Simulation summary

We ran hybrid DFT (HSE06) on an adatom of Ti on free-standing monolayer GaS and found that its highest thermodynamically stable charge state is 2 e and its lower end of the range of stable charges is -1 e.
When the gas-phase dissociative ionization e⁻ + AlCl(NHtBu) → AlCl⁺ + NHtBu + 2 e⁻ is calculated with ωB97M-V//ωB97X-D3(BJ) (remark: not checked against measurements), the thermodynamic threshold (T = 0 K) is 11.32 eV.
We ran PBEsol on HSE06 geometries on a Si dangling bond (backed by two N and one O) (charge +1; 1.4 Å into the amorphous Si4O5N2 from the interface; nearest its centre are Si at 0.0 Å, O at 1.6 Å and N at 1.7 Å) in a stack of Si4O5N2/Si(001) stack (remark: atoms' shifts narrowly missed their lab check; one small model of the interface) and found that its average initial-state Si 2p BE shift due to the defect for the 2 atoms in the lower-valued of 2 groups 3.1 Å from its center is 0.53 eV, its defect-induced Si 2p XPS binding energy shift in the initial-state approximation for the one atom of the higher-valued of 2 types located 3.1 Å from the center of the defect is 0.76 eV, its initial-state N 1s XPS shift produced by the defect at a single atomic site 3.2 Å from its center is 0.72 eV, its initial-state O 1s XPS shift produced by the defect at a single atomic site 3.2 Å from its center is 0.43 eV, its initial-state Si 2p XPS shift produced by the defect at a single atomic site 3.2 Å from its center is 0.49 eV and its initial-state O 1s XPS shift produced by the defect at a single atomic site 3.5 Å from its center is 0.80 eV.
When Mg(In) in indium nitride (InN) (direction-averaged, q = -1, n_def = 1e20 cm⁻³, carrier-phonon scattering not included) is calculated with r2SCAN + T-matrix and Boltzmann transport (remark: this method missed its lab check on dopants that give free carriers), the lattice thermal conductivity at 300 K with defect scattering from the mass difference only is 70.8 W/m·K.
When a vacant N site close to the coherent, pseudomorphic Al0.25Ga0.75N/GaN(0001) interface (1.0 Å into the Al0.25Ga0.75N from interface 1, the Ga face, (0001), of GaN against Al0.25Ga0.75N, total charge +2, reaction: H in the N vacancy → the vacancy + H on a nearby anion) is calculated with r2SCAN + transition-state theory with a kT/h prefactor (remark: one path at one site in one model; not checked against measurements), the order of magnitude, log10(k/s⁻¹), of the forward rate with zero-point vibrational energy correction at 125 °C is -16.3 and the order of magnitude, log10(k/s⁻¹), of the forward rate with zero-point vibrational energy correction at 400 °C is -4.1.
When O vacancy in amorphous In–Ga–Zn–O with a cation ratio In:Ga:Zn of 4:1:1 (average over 4 sites, each O site surrounded by 3 In + 1 Zn) is calculated with hybrid DFT (HSE06) (remark: a learned potential made the glass; not checked against measurements; the RPA puts such levels lower in energy; leaves out sites that trap nothing; some of its traps are shallow in r2SCAN, and may ionise in a larger cell), the (2+/0) transition level below the conduction band is -0.44 eV and the +2/0 transition level below the conduction band, with both charges kept at one site is -0.27 eV.
When the aqueous conversion of [ZnCl(OH)(H2O)2] (tetrahedral, singlet) to [ZnCl(OH)(H2O)3] (trigonal bipyramidal, singlet) (equation balanced using liquid H2O) is calculated with ωB97M-V/SMD//B3LYP-D4 with 12 explicit outer waters and a learned potential's vibrations (remark: not checked against measurements; unsure by about 10 kJ/mol), the ΔG° at 25 °C is 4.0 kJ/mol.
We ran r2SCAN ΔSCF on amorphous In-Zn mixed oxide with a molar In-to-Zn ratio of 1:5 (defect-free, melt-quenched sample 2) (remark: such values missed their lab check; a learned potential made the glass) and found that its mean O 1s − In 3d core-level binding energy difference minus that of crystalline In2O3 is -0.11 eV and its mean O 1s − Zn 2p core-level binding energy difference minus that of crystalline ZnO is -0.46 eV.
We ran rev-vdW-DF2 on substitutional F at the Ni site 4.2 Å below the Al/Ni-terminated NiAl(110) surface and found that its z(F) − z(top atoms of clean surface) is -4.44 angstrom, its F displacement from the ideal lattice site is 0.66 angstrom, its closest fluorine–aluminum contact distance is 1.97 angstrom, its q_Bader(F) is -1.03 e and its largest shift in a host atom's position is 0.24 angstrom.
We ran PBEsol ΔSCF on r2SCAN+rVV10 geometries on a C atom (in C4H10AlO; bonded to 3 H and C; one of 2 alike) of reacted AlMe2(OiPr) (split into C4H10AlO (on Ru) and CH4 (with H from the slab, with no bond to the surface)) on Ru(0001), with a full layer of H in fcc hollows (coverage 0.99 per nm²) (remark: its lab check passed, but had no case like this; other products may be lower; the hole is probably overscreened in this small cell) and found that its C 1s XPS peak position on a Fermi-referenced binding-energy scale calibrated with one measured line is 284.66 eV.
We ran ωB97M-V//ωB97X-D3(BJ) on the gas-phase reaction HfCpCl3 + Si(OH)3(Si(OH)3) → Hf(Si(OH)3)CpCl2 + SiCl(OH)3 (second reactant: a molecular model of an oxygen vacancy, which is an Si-Si bond; surface modeled: silica) (remark: another of the model's groups binds in the highest saddle, which may lie too low) and found that its ratio of the Eckart tunneling-corrected to the uncorrected rate constant for the highest TS at 100 °C is 1, its ratio of the Eckart tunneling-corrected to the uncorrected rate constant for the highest TS at 200 °C is 1, its ratio of the Eckart tunneling-corrected to the uncorrected rate constant for the highest TS at 300 °C is 1 and its ratio of the Eckart tunneling-corrected to the uncorrected rate constant for the highest TS at 400 °C is 1.
We ran PBEsol on rescaled r2SCAN geometries (VASP) on In on Si's site at the stacking fault (4,1) on (0001) in SiC [P63mc] (4H polytype, Zhdanov numbers counted towards the Si face, charge -1) (remark: not checked against measurements; uncertain by about 0.005 eV from the potential step across the fault) and found that its segregation energy (on the site nearest the fault plane, negative if bound, from the bulk's hexagonal site, from the side of the polar fault on which the guest's energy is lower) is 0.025 eV and its segregation energy (on the lowest site near the fault, negative if bound, from the bulk's hexagonal site, from the side of the polar fault on which the guest's energy is lower) is -0.067 eV.